Computed values

crystal & system & method & N(E) within ~0.2 eV of EF [states/eV per atom] \\
\hline
zirconium(III) nitride & (10-10)-cut slab, about 11 Å thick & PBEsol & 0.412 \\